DFT results

RPBE + transition-state theory with a kT/h prefactor predicts that a Si dangling bond bonded to two Si atoms and one Ge atom near the SiO2/strained Si0.5Ge0.5(001) interface, Si0.5Ge0.5 at the in-plane lattice constant of Si (0.8 Å into the Si0.5Ge0.5 from interface 2, total charge 0, reaction: Si-H + HF → Si-F + H2) (remark: one path at one site in one model; not checked against measurements) has a log10 kr (s⁻¹, ZPE-corrected, T = 125 °C) of -6.5 and a log10 kr (s⁻¹, ZPE-corrected, T = 400 °C) of 1.7. HSE06 + transition-state theory with a kT/h prefactor gives a Si dangling bond (backed by three Si) near the interface of HfSiO4 on Si(001) (0.6 Å into the Si from interface 1, the upper (001) face of Si against HfSiO4, total charge +1, reaction: Si-H + H in a bond of the channel → bare Si + H2) (remark: one path at one site in one model; the H2 is bound to the site; this method missed its lab check) a log10 kr (s⁻¹, ZPE-corrected, T = 125 °C) of 7.2 and a log10 kr (s⁻¹, ZPE-corrected, T = 400 °C) of 9.8. HISS + transition-state theory with a kT/h prefactor predicts that an O vacancy near the interface of SiO2 on Si0.75Ge0.25(001) strained to Si (5.7 Å into the amorphous SiO2 from interface 1, total charge 0, reaction: Si-Si + NH3 → Si-NH2 + H-Si) (remark: one path at one site in one model; an end point may not be fully relaxed; may include a change elsewhere in the stack; not checked against measurements) has a log10 kr (s⁻¹, ZPE-corrected, T = 125 °C) of -18.9 and a log10 kr (s⁻¹, ZPE-corrected, T = 400 °C) of -5.7. r2SCAN + transition-state theory with a kT/h prefactor gives a Si dangling bond with two Si and one O back-bonds near the SiO2/Si(001) interface (model 3) (0.7 Å into the Si from interface 2, total charge 0, reaction: Si-H + HF → Si-F + H2) (remark: one path at one site in one model; an end point may not be fully relaxed; the path dips below its end; the products have a lower arrangement; not checked against measurements) a log10 kr (s⁻¹, ZPE-corrected, T = 125 °C) of -5.2 and a log10 kr (s⁻¹, ZPE-corrected, T = 400 °C) of 2.4. HISS + transition-state theory with a kT/h prefactor predicts that O-vacancy defect near the interface between Al2O3 and Al0.25Ga0.75N(0001) (2.7 Å into the amorphous Al2O3 from interface 1, the Ga face, (0001), of Al0.25Ga0.75N against Al2O3, total charge +2, reaction: H in the O vacancy + H on a nearby anion → the vacancy + H2) (remark: one path at one site in one model; the products have a lower arrangement; not checked against measurements) has a log10 kr (s⁻¹, ZPE-corrected, T = 125 °C) of 5.7 and a log10 kr (s⁻¹, ZPE-corrected, T = 400 °C) of 8.9. r2SCAN+rVV10 + transition-state theory with a kT/h prefactor predicts that near-interface trivalent silicon (two Si back bonds, one O back bond), Al2O3 on Si(001) (0.6 Å into the Si from interface 2, the lower (001) face of Si against Al2O3, total charge 0, reaction: Si• + NH3 → Si-NH2 + H) (remark: one path at one site in one model; the bonds that change differ from those named; the released atom ends up bonded, not free; not checked against measurements) has a log10 kr (s⁻¹, ZPE-corrected, T = 125 °C) of 0.9 and a log10 kr (s⁻¹, ZPE-corrected, T = 400 °C) of 6.0. HISS + transition-state theory with a kT/h prefactor predicts that near-interface trivalent silicon (two N back bonds, one O back bond), Si2N2O on Si(001) (3.4 Å into the amorphous Si2N2O from interface 2, total charge 0, reaction: Si• + HF → Si-F + H) (remark: one path at one site in one model; the released atom ends up bonded, not free; an end point may not be fully relaxed; more than one step, with one saddle converged; not checked against measurements) has a log10 kr (s⁻¹, ZPE-corrected, T = 125 °C) of -18.8 and a log10 kr (s⁻¹, ZPE-corrected, T = 400 °C) of -5.6. HISS + transition-state theory with a kT/h prefactor gives an ordinary O atom close to the interface between amorphous Al2O3 and the underlying SnO(001) (3.8 Å into the amorphous Al2O3 from interface 2, total charge +1, reaction: O-H → H on another O, sought towards the channel's middle) (remark: one path at one site in one model; an end point may not be fully relaxed; the path dips below its end; not checked against measurements) a log10 kr (s⁻¹, ZPE-corrected, T = 125 °C) of -0.6 and a log10 kr (s⁻¹, ZPE-corrected, T = 400 °C) of 5.1. HISS + transition-state theory with a kT/h prefactor predicts that an O vacancy in the near-interface region of amorphous Al2O3 on a single WSe2 layer (3.2 Å into the amorphous Al2O3 from interface 1, total charge +1, reaction: H in the O vacancy → the vacancy + H on a nearby anion) (remark: one path at one site in one model; an end point may not be fully relaxed; may include a change elsewhere in the stack; a higher saddle may be missing; the path dips below its end; not checked against measurements) has a log10 kr (s⁻¹, ZPE-corrected, T = 125 °C) of 4.9 and a log10 kr (s⁻¹, ZPE-corrected, T = 400 °C) of 8.4. HISS + transition-state theory with a kT/h prefactor predicts that an O DB with two Hf back bonds near the amorphous HfO2/monolayer MoS2 interface (1.2 Å into the amorphous HfO2 from interface 1, total charge 0, reaction: O-H → bare O + H on a nearby anion) (remark: one path at one site in one model; the products have a lower arrangement; not checked against measurements) has a log10 kr (s⁻¹, ZPE-corrected, T = 125 °C) of 10.7 and a log10 kr (s⁻¹, ZPE-corrected, T = 400 °C) of 11.8. r2SCAN + transition-state theory with a kT/h prefactor predicts that near-interface V_O for SiO2 on the polar c-plane faces of 4H-SiC (5.6 Å into the amorphous SiO2 from interface 2, the C face, (000-1), of 4H-SiC against SiO2, total charge 0, reaction: Si-Si + a free H atom → Si• + H-Si, or a bridge of H) (remark: one path at one site in one model; not checked against measurements) has a log10 kr (s⁻¹, ZPE-corrected, T = 125 °C) of 0.0 and a log10 kr (s⁻¹, ZPE-corrected, T = 400 °C) of 5.5. RPBE + transition-state theory with a kT/h prefactor gives a Si dangling bond (backed by three Si) near the interface of HfO2 on Si(001) (0.7 Å into the Si from interface 2, the lower (001) face of Si against HfO2, total charge 0, reaction: Si• + H2O → Si-OH + H) (remark: one path at one site in one model; the bonds that change differ from those named; the released atom ends up bonded, not free; only one step of a longer route, starting from an intermediate; not checked against measurements) a log10 kr (s⁻¹, ZPE-corrected, T = 125 °C) of -5.9 and a log10 kr (s⁻¹, ZPE-corrected, T = 400 °C) of 2.0. r2SCAN + transition-state theory with a kT/h prefactor gives a regular In-O bond in the near-interface region of Al2O3 on the cation-terminated (001) surface of In0.5Ga0.5As (0.5 Å into the amorphous Al2O3 from interface 1, the upper cation-terminated (001) face of In0.5Ga0.5As against Al2O3, total charge 0, reaction: among the atoms of In-O + HF, a step that breaks In-O and F-H and forms O-H) (remark: one path at one site in one model; a more direct path may be much lower; not checked against measurements) a log10 kr (s⁻¹, ZPE-corrected, T = 125 °C) of -0.4 and a log10 kr (s⁻¹, ZPE-corrected, T = 400 °C) of 5.3. HISS + transition-state theory with a kT/h prefactor predicts that a germanium dangling bond with two Si back-bonds and one Ge back-bond near the SiO2/Si0.25Ge0.75(001) interface, Si0.25Ge0.75 relaxed (1.4 Å into the Si0.25Ge0.75 from interface 1, total charge 0, reaction: Ge• + NH3 → Ge-NH2 + H) (remark: one path at one site in one model; the bonds that change differ from those named; the released atom ends up bonded, not free; an end point may not be fully relaxed; the products have a lower arrangement; not checked against measurements) has a log10 kr (s⁻¹, ZPE-corrected, T = 125 °C) of 0.6 and a log10 kr (s⁻¹, ZPE-corrected, T = 400 °C) of 5.8. r2SCAN + transition-state theory with a kT/h prefactor gives an O vacancy near the interface of orthorhombic HfO2(100) on amorphous SiO2 (5.0 Å into the amorphous SiO2 from interface 1, total charge +1, reaction: Si-H-Si → Si-Si + H on a nearby anion) (remark: one path at one site in one model; may include a change elsewhere in the stack; the end differs between HSE06 and r2SCAN; not checked against measurements) a log10 kr (s⁻¹, ZPE-corrected, T = 125 °C) of 11.0 and a log10 kr (s⁻¹, ZPE-corrected, T = 400 °C) of 12.0. r2SCAN+rVV10 + transition-state theory with a kT/h prefactor predicts that missing O atom near the interface of amorphous Hf0.5Zr0.5O2 with amorphous SiO2 (1.2 Å into the amorphous Hf0.5Zr0.5O2 from interface 1, total charge 0, reaction: the O vacancy + H2 → 2 H on its cations) (remark: one path at one site in one model; the H2 is bound to the site; not checked against measurements) has a log10 kr (s⁻¹, ZPE-corrected, T = 125 °C) of -9.9 and a log10 kr (s⁻¹, ZPE-corrected, T = 400 °C) of -0.3.